Computed values

Task: estimate the LAK ΔSCF on r²SCAN geometries result for a Zn atom (neighbours O at 1.96, 1.97 and 2.04 Å; H at 1.59 Å; nearest metal Zn at 3.02 Å; 1.59 Å from the defect) at interstitial H (charge -1; as H on metal; nearest metals Zn at 1.6 Å, Ga at 2.2 Å, Ga at 2.6 Å, Ga at 3.0 Å and Zn at 3.1 Å) in amorphous phase of In-Ga-Zn-O with 1:1:4 cation stoichiometry (remark: not checked against measurements; a learned potential made the glass; usually not the lowest form at this charge; includes a lasting rearrangement of the glass; without the cell's charged background, about 0.2 eV higher per unit of positive charge).
Answer: Zn 2p core-level binding energy shift relative to the Zn average in the defect-free film -0.19 eV

Task: estimate the r²SCAN ΔSCF result for a Zn atom (neighbours O at 1.94, 1.95 and 2.02 Å; H at 1.77 Å; nearest metal Zn at 2.70 Å; 1.77 Å from the defect) at an O vacancy holding one H (charge +1; as H on metal; the missing O was bonded to 4 Zn; nearest metals Zn at 1.9 Å, Zn at 1.9 Å, Zn at 2.1 Å, Zn at 2.6 Å and Zn at 3.2 Å) in amorphous indium zinc oxide with an atomic In:Zn ratio of 1:5 (remark: not checked against measurements; a learned potential made the glass; without the cell's charged background, about 0.2 eV higher per unit of positive charge).
Answer: Zn 2p core-level binding energy shift relative to the Zn average in the defect-free film 0.67 eV